Computed values

33R-SiC (R3m), -3% uniaxial strain along [11-20] by GFN1-xTB (tight binding) -> direction-averaged hole mass mh (harmonic mean) 1.051 m₀ [lab value: unstrained SiC (4H, P63mc): hole mass 1 m_e (300 K)]
cubic Na3CaYSe4 (P-43m) by GGA-PBE -> direction-averaged hole mass mh (harmonic mean) 1.201 m₀
MgZn4Te5 (R3m) by GGA-PBEsol -> direction-averaged hole mass mh (harmonic mean) 0.214 m₀
tetragonal PbCdF4 (P4/mmm) by GLLB-SC (remark: doubtful) -> direction-averaged hole mass mh (harmonic mean) 2.531 m₀
hexagonal ordered W0.75Mo0.25Te2 (P-6m2), ε_biax = +1.5% in the (0001) plane by rev-vdW-DF2 -> direction-averaged hole mass mh (harmonic mean) 1.254 m₀, strain energy 5.166 meV atom⁻¹, ⟨σ∥⟩ (tension positive) 2.177 GPa
trigonal MgCd2Zn3Se6 (P31m), +2.4% axial strain along [1-100] at fixed cross-section by PBE+U -> direction-averaged hole mass mh (harmonic mean) 0.355 m₀
Pb2ZrTiO6 (Fm-3m) by GGA-PBEsol -> direction-averaged hole mass mh (harmonic mean) 0.439 m₀
trigonal ordered In0.75Al0.25P0.75As0.25 (P3m1), +1.5% axial strain along [0001] at fixed cross-section by GLLB-SC -> direction-averaged hole mass mh (harmonic mean) 0.208 m₀
rhombohedral Li2NbAsO6 (R3), +3% axial strain along [0001] at fixed cross-section by GGA-PBEsol (remark: doubtful) -> direction-averaged hole mass mh (harmonic mean) 2.676 m₀
orthorhombic Sr2CdP2 (Ibam) by mBJ -> direction-averaged hole mass mh (harmonic mean) 0.503 m₀
orthorhombic ordered In0.2Ga0.6Al0.2Sb (Imm2) by r²SCAN (remark: doubtful: the gap is so narrow that the bands may be inverted) -> direction-averaged hole mass mh (harmonic mean) 0.043 m₀
trigonal AlNO4 (P3121) by GGA-PBE (remark: doubtful) -> direction-averaged hole mass mh (harmonic mean) 6.748 m₀